formula, symmetry, method, G [GPa], Young modulus [GPa]
VCrO3, No. 73, r2SCAN+U, 96, 251
AlRh2Ni2NaRbSi3, No. 99, r2SCAN+rVV10, 24, 61
Bi8MgCa15I8, No. 7, r2SCAN+rVV10, 18, 44
Ti4Co7Si4, C2/c, r2SCAN, 111, 283
Co2FeMn, No. 123, r2SCAN, 124, 310
YNbRu2, Fm-3m, r2SCAN, 68, 180
Zr3La6N10, No. 12, r2SCAN, 65, 167
SeS2, No. 5, r2SCAN+rVV10, 9, 23
Nb2TcB2, P4/mbm, r2SCAN, 193, 472
AuPt4IrNi26Ge30BSb, No. 6, r2SCAN, 65, 169
Zr6Mg2N9, No. 12, r2SCAN, 132, 326
CoCeSi, No. 62, r2SCAN, 69, 167
SrGdAlO4, Cmcm, r2SCAN, 94, 237
CoMnO2, R-3m, r2SCAN+U, 71, 187
LaSiO2N, No. 15, r2SCAN, 62, 161
Ag9Ru10Zr5Sc10Si, No. 79, r2SCAN, 55, 143